At the r2SCAN on r2SCAN+rVV10 geometries level, the adsorbed product of the step MoOCl4 → MoOCl3* + Cl* on clean Ru(0001) (adsorbed at a surface density of 0.99 × 10¹⁴ per cm²) (remark: the product may have lower forms) shows a work function after adsorption of 4.78 eV.

According to r2SCAN on r2SCAN+rVV10 geometries, intact adsorbed MoO2Cl2 on bare W(110) (coverage 0.88 per nm²) (remark: partly dissociated, with a bond stretched by over 18%; at best metastable, as a reacted form is lower) has a work function after adsorption of 5.13 eV.

At the r2SCAN on r2SCAN+rVV10 geometries level, reacted CoCp2 (split into C10H8Co (on Co) and 2 × H (on Co)) on clean Co(0001) (adsorbed at a surface density of 1.19 × 10¹⁴ per cm²) (remark: other products may be lower) shows a work function after adsorption of 2.92 eV.

According to r2SCAN on r2SCAN+rVV10 geometries, reacted Cl2 (split into 2 × Cl (on Ta)) on distorted, bare (100) slab of cubic TaN (adsorbed at a surface density of 0.65 × 10¹⁴ per cm²) (remark: the thin slab distorts; the surface is metastable, as it has a lower form; other products may be lower) has a work function after adsorption of 3.99 eV.

At the r2SCAN on r2SCAN+rVV10 geometries level, reacted O3 (split into O2 (on Ir) and O (on Ir)) on Ir(111), with a quarter layer of O in fcc hollows (2×2) (coverage 0.98 per nm²) (remark: other products may be lower) shows a work function after adsorption of 6.05 eV.

At the r2SCAN on r2SCAN+rVV10 geometries level, intact adsorbed RuO4 on bare TiN(100) (coverage 0.86 per nm²) (remark: partly dissociated, with a bond stretched by over 18%) shows a work function after adsorption of 4.51 eV.

According to r2SCAN on r2SCAN+rVV10 geometries, reacted Co2(CO)8 (split into 2 × C4CoO4 (on Co and Si)) on adsorbate-free CoSi2(111) cut to expose an intact Si-Co-Si sandwich layer (adsorbed at a surface density of 0.91 × 10¹⁴ per cm²) (remark: other products may be lower) has a work function after adsorption of 5.21 eV.

According to r2SCAN on r2SCAN+rVV10 geometries, intact adsorbed C2H4 on Mo(110) with half a monolayer of O adsorbed at three-fold hollows in a (2×1) pattern (adsorbed at a surface density of 0.89 × 10¹⁴ per cm²) (remark: a bond of the surface opens) has a work function after adsorption of 4.78 eV.

According to r2SCAN on r2SCAN+rVV10 geometries, reacted InMe3 (split into CH3In (on Cu) and 2 × CH3 (on Cu)) on clean Cu(111) (adsorbed at a surface density of 1.14 × 10¹⁴ per cm²) (remark: other products may be lower) has a work function after adsorption of 3.85 eV.

According to r2SCAN on r2SCAN+rVV10 geometries, reacted O3 (split into 3 × O (on Al)) on clean Al(111) (adsorbed at a surface density of 0.91 × 10¹⁴ per cm²) (remark: other products may be lower) has a work function after adsorption of 4.01 eV.

According to r2SCAN on r2SCAN+rVV10 geometries, intact adsorbed SiH3(NiPr2) on bare (110) face of RuAl (adsorbed at a surface density of 1.00 × 10¹⁴ per cm²) (remark: at best metastable, as a reacted form is lower) has a work function after adsorption of 3.99 eV.

At the r2SCAN on r2SCAN+rVV10 geometries level, reacted MoF6 (split into F4Mo (on Ni and Si) and 2 × F (on Si)) on bare Pnma-NiSi(010) (shortest cell edge along b) (adsorbed at a surface density of 0.89 × 10¹⁴ per cm²) (remark: the thin slab distorts; the surface is metastable, as it has a lower form; other products may be lower) shows a work function after adsorption of 5.66 eV.

At the r2SCAN on r2SCAN+rVV10 geometries level, reacted AlCl3 (split into AlCl2 (on Rh) and Cl (on Rh)) on clean Rh(111) (adsorbed at a surface density of 1.01 × 10¹⁴ per cm²) (remark: other products may be lower) shows a work function after adsorption of 5.53 eV.

According to r2SCAN on r2SCAN+rVV10 geometries, intact adsorbed TaCl5 on bare (110) face of NiAl (adsorbed at a surface density of 1.08 × 10¹⁴ per cm²) has a work function after adsorption of 5.46 eV.

According to r2SCAN on r2SCAN+rVV10 geometries, intact adsorbed SiMe3(NHSiMe3) on bare C54-phase TiSi2(001) (adsorbed at a surface density of 0.64 × 10¹⁴ per cm²) (remark: the thin slab distorts; the surface is metastable, as it has a lower form; a bond of the surface opens) has a work function after adsorption of 3.27 eV.